Simulation summary

Within DFT (r2SCAN), Ba2ScO3F (space group I4mm) (at 300 K) is found to have a 100 × F_cubic/F_harmonic at classical thermal displacements of 14, a percent 4-phonon contribution to τ⁻¹ of heat-carrying phonons of 12 and a percentage of κ_lat carried by phonon coherences of 7.
Within DFT (r2SCAN), monoclinic ThB4O8 (space group C2/c, #15) (at 600 K) is found to have a median mean free path of heat-carrying phonons of 10 nm, a median group velocity vg of the heat carriers of 3.0 km s⁻¹ and a median lifetime of heat-carrying phonons of 4.9 ps.
monoclinic MgFeCr4O8 (space group Cm, #8) was studied in r2SCAN+U, where its centroid of the Mg-projected phonon DOS equals 345 cm⁻¹, its centroid of the Fe-projected phonon DOS equals 192 cm⁻¹, its centroid of the Cr-projected phonon DOS equals 323 cm⁻¹ and its centroid of the O-projected phonon DOS equals 485 cm⁻¹.
monoclinic Ag2B2Se3S (space group C2, #5) was studied in DFT (r2SCAN), where its frequency of the highest polar LO mode equals 647 cm⁻¹.